YbPdAl (Pnma), (001) surface, ending in Yb over Pd | r2SCAN meta-GGA | azimuthally averaged tensile surface stress: 1.2 N/m
(111)-oriented full-Heusler Ni₂ZrSn surface, terminated by a half layer of Sn, with Ni beneath | r2SCAN meta-GGA | azimuthally averaged tensile surface stress: 1.9 N/m
(20-1)-oriented monoclinic NaTi₅Se₈ surface (C2/m), terminated by a half layer of Na, with Se beneath | r2SCAN meta-GGA | azimuthally averaged tensile surface stress: 0.0 N/m
zircon-type yttrium chromate(V), (101) slab, Y-terminated, with 2 O beneath | r2SCAN meta-GGA | azimuthally averaged tensile surface stress: -0.5 N/m
(101)-oriented orthorhombic YRuB₂ surface (Pnma), YRu-terminated, with Y beneath | r2SCAN meta-GGA | azimuthally averaged tensile surface stress: 2.4 N/m
(001)-oriented tetragonal Zr₄CoP surface (P4/mcc), terminated by a half layer of CoP, with 4 Zr beneath | r2SCAN meta-GGA | azimuthally averaged tensile surface stress: 0.8 N/m
monoclinic NiCo2Se4 (C2/m), (001) surface, ending in half a plane of Se over half a plane of Ni, half a plane of Se and Co | r2SCAN meta-GGA | azimuthally averaged tensile surface stress: 1.1 N/m
Hf2NbIn (P4/mmm), (101) surface, ending in half a plane of Nb over Hf | r2SCAN meta-GGA | azimuthally averaged tensile surface stress: 1.1 N/m
C12H8FeN10 (C2/m), (001) surface, ending in H over N | r2SCAN+rVV10 | azimuthally averaged tensile surface stress: 0.1 N/m
(10-11)-oriented trigonal Ca₃SeS₂ surface (P-3m1), terminated by a half layer of Ca, with S, Ca and Se beneath | r2SCAN meta-GGA | azimuthally averaged tensile surface stress: 0.2 N/m
(111)-oriented rock salt thorium monoantimonide surface, terminated by a half layer of Th, with Sb beneath | r2SCAN+rVV10 | azimuthally averaged tensile surface stress: 0.1 N/m
(111)-oriented cubic SnGeF₆ surface (Fm-3m), terminated by a half layer of Sn, with 3 F beneath | r2SCAN meta-GGA | azimuthally averaged tensile surface stress: 0.6 N/m
(010)-oriented monoclinic HgCd₄O₅ surface (C2/m), HgCd₄O₅-terminated, with HgCd₄O₅ beneath | r2SCAN meta-GGA | azimuthally averaged tensile surface stress: 0.4 N/m
(110)-oriented orthorhombic tin(II) oxide surface (Cmce), O-terminated, with Sn, pattern: 2 of 2 that end so beneath | r2SCAN+rVV10 | azimuthally averaged tensile surface stress: -0.1 N/m
(101)-oriented orthorhombic La₃CBi surface (Pnma), La-terminated, with Bi beneath | r2SCAN+rVV10 | azimuthally averaged tensile surface stress: 1.1 N/m
Pt3Ga (I4/mcm), (101) surface, ending in Pt over PtGa | r2SCAN meta-GGA | azimuthally averaged tensile surface stress: 3.2 N/m
Sr7Os4O19 (C2/m), (001) surface, ending in Sr over O | r2SCAN meta-GGA | azimuthally averaged tensile surface stress: 0.6 N/m
V3O7 (C2/c), (001) surface, ending in O over O and V2O2 | r2SCAN+U | azimuthally averaged tensile surface stress: 2.1 N/m
SmRhZn (Pnma), (001) surface, ending in Sm over Rh | r2SCAN meta-GGA | azimuthally averaged tensile surface stress: 1.2 N/m
L12 Pt3Sn (Pm-3m), (111) surface, ending in Pt3Sn over Pt3Sn | r2SCAN meta-GGA | azimuthally averaged tensile surface stress: 4.6 N/m
(101)-oriented ThCr2Si2-type BaZn₂As₂ surface, As-terminated, with Zn beneath | r2SCAN meta-GGA | azimuthally averaged tensile surface stress: 0.1 N/m
(101)-oriented monoclinic ZrSeS₂ surface (P2₁/m), S-terminated, with Se beneath | r2SCAN+rVV10 | azimuthally averaged tensile surface stress: 0.3 N/m
(100)-oriented tetragonal MnRuO₄ surface (I4₁md), O-terminated, with MnRuO₂ beneath | r2SCAN meta-GGA | azimuthally averaged tensile surface stress: 1.1 N/m
(001)-oriented tetragonal Rb₂Cu₂TiS₄ surface (P4₂/mcm), terminated by a half layer of Rb, with 2 S beneath | r2SCAN meta-GGA (remark: The ionisation energy lies outside the usual range, so it may be wrong) | azimuthally averaged tensile surface stress: -0.2 N/m